Calculated properties

CsMoTeO6 (P312) | HSE06 hybrid DFT (remark: doubtful: it includes the strain energy of another functional's geometry) | formation energy: -1.50 eV/atom
La2PtSe (P63/mmc), neutral Se vacancy, 32-atom cell, from the pure elements | MACE-MPA-0 (machine-learned potential) | formation energy: 3.99 eV
LiCuHPS4 (P1) | DFT (PBEsol) | static dielectric constant: 9.7
In3Al2N4As (Cm), B atom occupying an Al lattice site (BAl) (next to 1 N), 1 out of 6 | r2SCAN meta-GGA | density of states within about 0.4 eV of the Fermi level: 0.048 states/eV per atom
AuPd2InSn2 (10-10) (P-3m1), 15.9 Å slab | optPBE-vdW (remark: doubtful: it includes the strain energy of another functional's geometry) | surface energy: 0.42 J/m2
Pd6AgBi (P4/mmm), neutral Ag interstitial, 32-atom cell | HISS | density of states within about 0.4 eV of the Fermi level: 0.350 states/eV per atom
Nb3GaC2 (P63/mmc), Si atom occupying a Ga lattice site (SiGa), 1 out of 8 | r2SCAN meta-GGA | substitution energy: 0.24 eV
CaMg3CuSe5 (Imm2) | DFT (PBEsol) | calculated band gap: 0.00 eV
Mg2Rh (Cmcm) | DFT (PBEsol) (remark: without LO-TO splitting) | highest zone-center phonon frequency: 394 cm-1
YPtSi (Pnma), Zr atom occupying an Y lattice site (ZrY), 1 out of 8 | PET-MAD-S 1.6 (machine-learned potential) | substitution energy: 0.42 eV
RuIn3, (100) film, about 10 Å thick, with Tl for the outermost In | r2SCAN meta-GGA | density of states within about 0.2 eV of the Fermi level: 0.457 states/eV per atom | spin polarisation near the Fermi level: 17.45 % | largest spin moment on one atom: 1.195 μB
SrCuNiF6 (C2), neutral Cu self-interstitial (Cu(i)), simulation box of 27 atoms | r2SCAN meta-GGA | net spin moment of the cell: 8 μB | largest spin moment on one atom: 1.748 μB
CsCl-type ruthenium monosilicide, Pd atom occupying a Ru lattice site (PdRu), 1 out of 16 | DFT (PBEsol) | density of states within about 0.4 eV of the Fermi level: 0.297 states/eV per atom
Sc2Y2As2BiSb (Pm) | SCAN+rVV10 (remark: doubtful: it includes the strain energy of another functional's geometry) | energy of mixing from ScYAsSb and ScYAsBi in the R3m structure: 1.042 meV/atom
Ba2NH (P-3m1), C substituting for N, 1 in 9 | HSE06 hybrid DFT (remark: doubtful: it includes the strain energy of another functional's geometry) | substitution energy: 3.65 eV
niobium monosulfide (P-3m1), Bi atom occupying a Nb lattice site (BiNb), 1 out of 18 | r2SCAN meta-GGA | lattice constant a: 3.342 Å | lattice constant c: 6.696 Å | mean distance from the doped site to its 6 nearest neighbours: 2.758 Å | change in volume per atom: 3.757 %
MnFeAs (P-62m), (10-10) surface, 21.4 Å film | DFT (PBEsol) | surface energy: 1.89 J/m2
WPd4, (001)-oriented film, ~8 Å thick, outermost Pd replaced by Ni | r2SCAN meta-GGA | density of states within about 0.2 eV of the Fermi level: 0.941 states/eV per atom
Sr2SnO2S2 (C2/m), Br substituting for S, 1 in 8 | r²SCAN+D3(BJ) | calculated widest gap near the Fermi level: 2.608 eV | calculated gap between filled and empty levels: 0.000 eV
C3NH5Br (P-1) | r²SCAN+D3(BJ) (remark: doubtful) | mean electron effective mass: 2.40 m_e
stannite Cu2CdSiTe4 (I-42m) | DFT-LDA | calculated widest gap near the Fermi level: 0.320 eV | calculated gap between filled and empty levels: 0.320 eV
Hf2VSe3Te3 (Cm) | rVV10 | calculated band gap: 0.00 eV
Ti5Sb (Cmmm) | DFT (PBEsol) | lowest optical phonon at the zone centre (negative if imaginary): 136.2 cm⁻¹
Ag3Cu (P-6m2), Ni substituting for Cu, 1 in 9 | DFT (PBEsol) (remark: doubtful) | substitution energy: 0.18 eV
AsNO (Cc) | DFT (PBEsol) | shear modulus (Hill average): 24.74 GPa | Young's modulus (Hill average): 61.33 GPa | Poisson's ratio (Hill average): 0.239 | longitudinal speed of sound in a polycrystal: 4.340 km/s | transverse speed of sound in a polycrystal: 2.541 km/s | elastic Debye temperature: 338.9 K
Fe3PtPdNi7 (Pmm2), neutral antisite Pd on the Fe sublattice (PdFe) (next to 10 Ni and 2 Pt), 48-atom simulation cell, with respect to the elemental phases | BEEF-vdW (remark: doubtful: it includes the strain energy of another functional's geometry) | formation energy: 0.61 eV
La2Au4InGa3 (P-4m2) | DFT (PBEsol) | density of states within about 0.4 eV of the Fermi level: 0.531 states/eV per atom
Sc8As4S3 (C2/m), neutral Sc vacancy (next to 2 As and 3 S), 30-atom cell | DFT (PBEsol) | density of states within about 0.4 eV of the Fermi level: 0.397 states/eV per atom
Nb3In (110) (P4/mmm), 9.6 Å slab | HSE06 hybrid DFT | work function: 4.71 eV
Pd4Pt5 (I4/mmm) | r2SCAN meta-GGA | bulk modulus: 234 GPa
InAl2As2Sb (100) (I-4m2), 4.2 Å slab | r²SCAN+D4+SOC | surface energy: 0.64 J/m2
MgGa2SnO6 (P-3m1), neutral Sn vacancy, 40-atom cell | DFT (PBEsol) (remark: doubtful: the moment doesn't fit the electron count, so bands are partly filled on this k-mesh) | net spin moment of the cell: 3.107 μB | largest spin moment on one atom: 0.432 μB